cubic Cs2F6KMn was studied in PBE0, where its net magnetization equals 0.40 Bohr magnetons per atom.
anti-CdCl2-type diyttrium carbide was studied in r²SCAN+rVV10, where its net magnetization equals 0.10 Bohr magnetons per atom.
barium nickel tungstate (space group Fm-3m, #225) was studied in HSE06 (remark: in its own antiferromagnetic order), where its net magnetization equals 0.00 Bohr magnetons per atom.
iron oxychloride (space group Pmmn, #59) was studied in optB88-vdW (remark: in its own antiferromagnetic order), where its net magnetization equals 0.00 Bohr magnetons per atom.
Within rev-vdW-DF2, ZrIr (space group Pm-3m) is found to have a net magnetization of 0.00 Bohr magnetons per atom.
Fe3Si (space group Fm-3m) was studied in HSE06 (remark: in its own antiferromagnetic order), where its net magnetization equals 0.00 Bohr magnetons per atom. When Fe3Si (Fm-3m) is measured, the saturation moment per atom is 1.2 μB (DO3, extrapolated to 0 K).
B20 chromium monosilicide was studied in PBE, where its net magnetization equals 0.16 Bohr magnetons per atom.
Be3Mn4O12SSi3 (space group P-43n, #218) was studied in HSE06+D3 (remark: D3 may have made this false; in its own antiferromagnetic order), where its net magnetization equals 0.00 Bohr magnetons per atom.
LiO8W2Yb (space group P2/c, #13) was studied in revPBE, where its net magnetization equals 0.08 Bohr magnetons per atom.
B27-titanium monoboride was studied in AM05, where its net magnetization equals 0.00 Bohr magnetons per atom.
CeRu2Si2 (space group I4/mmm, #139) was studied in HSEsol (remark: in its own antiferromagnetic order), where its net magnetization equals 0.00 Bohr magnetons per atom.
Within vdW-DF3-opt2, wolframite-type manganese tungstate (remark: in its own antiferromagnetic order) is found to have a net magnetization of 0.00 Bohr magnetons per atom.
Within AM05, rutile-type iron(II) fluoride (remark: in its own antiferromagnetic order) is found to have a net magnetization of 0.00 Bohr magnetons per atom. Experiment gives FeF2 (amorphous) a saturation moment per atom of 1.3 μB (film, approximate; saturated at high field, below 21 K, magnetization).
Within B3LYP, Gd4GaSbS9 (space group Aea2) (remark: in its own antiferromagnetic order) is found to have a net magnetization of 0.00 Bohr magnetons per atom.
C2CeNi (space group Amm2, #38) was studied in HSEsol, where its net magnetization equals 0.30 Bohr magnetons per atom.
Within r²SCAN+rVV10, Cr5Si3 (space group I4/mcm) (remark: in its own antiferromagnetic order) is found to have a net magnetization of 0.00 Bohr magnetons per atom.